Calculated properties

At the r2SCAN+rVV10 level, one CH4 molecule in amorphous Si42C10O64 cell representing H-free SiOC with 9 at.% C (passing through a ring of 8 Si, 2 C and 6 O at one periodic cell's bottleneck, centred 1.42 Å from the nearest atom of the undisturbed structure, closest contact 2.03 Å between H of the gas and O of the glass) (remark: not checked against measurements; the glass is a bond-switching model) shows a percolation barrier for permeation through the glass, measured from the free gas of 4.46 eV, a percolation barrier for diffusion through the glass, measured from the deepest site of 4.83 eV and a zero-point energy correction to the permeation barrier of 0.20 eV.
At the RPBE//PBE0-D3(BJ) level, the gas-phase reaction CH2CHNH2 → CH2CH + NH2 (remark: not checked against measurements) shows a reaction enthalpy Δ_rH at T = 298 K of 398.4 kJ mol⁻¹.
According to r2SCAN, a Ga atom (bonded to 4 O; 3.69 Å from the defect) at an O vacancy (charge +2; the missing O was bonded to 2 Ga and 2 Zn; nearest metals Zn at 1.8 Å, Zn at 2.5 Å, Ga at 2.5 Å, Ga at 2.6 Å and Zn at 3.5 Å) in amorphous InGaZnO4 of low density (5.24 g/cm³) (remark: not checked against measurements; a learned potential made the glass; includes a lasting rearrangement of the glass; without the cell's charged background, about 0.2 eV higher per unit of positive charge; with the core hole its sign may differ) has an initial-state Ga 1s core-level binding energy shift relative to the Ga average in the defect-free film of -0.13 eV and a defect-induced initial-state shift in the Ga 1s binding energy of the same atom of 0.20 eV.
At the RPBE level, Ta_4 cluster on the clean Ti-terminated TiN(111) surface (most stable cluster geometry obtained, surface reaction not included) (remark: the same calculation in r2SCAN+rVV10 missed its lab check; the program warned about an electronic state; the slab's magnetism may be an artefact) shows a binding energy per atom relative to isolated adatoms (positive = bound) of 0.98 eV and an E_(N−1) + E_1 − E_N (adsorbed clusters and isolated adatom) of 1.34 eV.